Calculated properties

According to a mean-field microkinetic model on optB88-vdW//rev-vdW-DF2 (worse than guessing on published processes), tungsten thermal ALD on the W(110) surface by alternating WCl₆ and (CH₃)₂NNH₂ pulses (doses: 10 Pa for 2 s then 100 Pa for 10 s, with 5 s purges) (remark: this model missed its lab check; saturation is unsure, as dense layers rebuild the surface; no growth of W, with solid WCl2 favoured; that may be false, as this functional puts deposition too far uphill) has a net W growth per cycle (300 °C) of 0.00 atoms/nm².